Computed values

| crystal | system | theory | remark | Bader charge of the reacting Cu atom at the transition state [e] | Bader charge of the reacting Hf atom at the transition state [e] | Bader charge of the reacting N atom at the transition state [e] |
|---|---|---|---|---|---|---|
| clean copper (111) surface | reaction Hf(NMe2)4 → Hf(NMe2)3* + NMe2* (Hf(NMe2)4 = tetrakis(dimethylamido)hafnium) at a full inhibitor layer of butanoic acid (bound by nPrCOOH → C4H7O2* + ½ H2; 6.1 per nm²), less one molecule per cell,, 1.48 nm² cell | r2SCAN+rVV10 | a surface atom is drawn up, over an unknown barrier; an unconfirmed saddle; the inhibitors move aside, over an unknown barrier | 0.77 | 2.34 | -1.12 |